Calculated properties

| crystal | space group | case | functional | remark | result |
|---|---|---|---|---|---|
| In4PAs2Sb | I-42m | - | HSE06 | - | computed band gap 0.5 eV |
| Ir2CoPt | P4mm | rhodium dopant on a cobalt site, on 1 of 8 sublattice sites | r²SCAN | - | density of states within about 0.4 eV of the Fermi level 1.000 states/eV per atom; spin polarisation near the Fermi level -13.41 %; net spin moment of the cell 12.67 μB; largest spin moment on one atom 1.973 μB |
| Hf3TaRu4 | P4/mmm | - | r²SCAN | - | density of states within about 0.4 eV of the Fermi level 0.563 states/eV per atom |
| Na4InBr5 | I4/m | - | LDA | doubtful | mean electron effective mass 0.96 electron masses |
| Cs4AuHCl2 | P2/m | Se substituting for Cl (site 1 of 2), 1 in 8 | r²SCAN | - | lattice constant a 8.612 Å; lattice constant b 4.954 Å; lattice constant c 8.519 Å; mean distance from the doped site to its 6 nearest neighbours 3.682 Å; change in volume per atom 0.801 % |
| Mg2Sc2Au3Zn | P-4m2 | neutral Au vacancy (site 3 of 3), 32-atom cell | BEEF-vdW | - | density of states within about 0.4 eV of the Fermi level 0.562 states/eV per atom |
| ScHf4N4 | I4/m | neutral nitrogen vacancy, 36-atom host supercell | r²SCAN | - | mean outward shift of the defect site's first shell of neighbours 0.032 Å; largest shift of a host atom 0.056 Å |
| Sr2N2Cl | C2/c | - | PET-OMat-S (machine-learned potential) | - | volume 20 Å³ per atom |
| IrCu (100) surface | C2/m | 17.1 Å thick film | r²SCAN | - | work function 5.2 eV |
| CaPtGa2 (010) surface | Cmcm | 15.1 Å thick film | WC | - | density of states within about 0.2 eV of the Fermi level 0.527 states/eV per atom |
| MoSi2-type Ti2Pd | I4/mmm | vanadium dopant on a palladium site, on 1 of 9 sublattice sites | r²SCAN | - | lattice constant a 3.096 Å; lattice constant c 9.988 Å; mean distance from the doped site to its 8 nearest neighbours 2.743 Å; change in volume per atom 0.194 % |
| Ag2HgSnS3Te | Cm | - | PBEsol | - | shear modulus (Hill average) 14.21 GPa; Young's modulus (Hill average) 38.98 GPa; Poisson's ratio (Hill average) 0.371; longitudinal speed of sound in a polycrystal 3.375 km/s; transverse speed of sound in a polycrystal 1.526 km/s; elastic Debye temperature 173.3 K |
| NdSF | P4/nmm | (100) surface, 5.8 Å film | PBEsol | - | largest spin moment on one atom 2.991 μB |
| Pt4NiCu5 | - | (100) surface slab, thickness ≈ 13 Å, indices referred to the ordered cell, Ag substituted for the outermost Cu | r²SCAN | - | computed band gap 0.0 eV |
| kesterite Cu2ZnGeS4 | I-4 | tellurium dopant on a copper site (site 2 of 2), on 1 of 8 sublattice sites | HSE06 | - | computed gap between filled and empty levels 0.881 eV; net spin moment of the cell 1 μB; largest spin moment on one atom 0.312 μB |
| ScAuAl | P-62c | - | AM05 | - | density of states within about 0.4 eV of the Fermi level 0.481 states/eV per atom |